Computed values

We ran r2SCAN+SOC on AuCaSr2 in No. 38 and found that its ΔE_f is -0.40 eV/atom.
We ran HSE06 on InRuZr2 in No. 123 (at the lattice parameters of Zr2FeIn) (remark: doubtful: it relaxed to a cell whose proportions differ from the given one's by over 8%) and found that its near-Fermi-level density of states (DOS, window half-width ≈ 0.2 eV) is 0.839 states/eV per atom and its ⟨v_F⟩ is 3.261 10⁵ m/s.